crystal; space group; case; theory; mean nearest-neighbour (NN) spacing [Å]; slab thickness between the outermost nuclei [Å]; shortest nearest-neighbor distance [Å]
tetragonal GdCo2B2; I4/mmm; (100) facet, d_slab = 8.8 Å; PBEsol; 2.112; 7.026; 1.886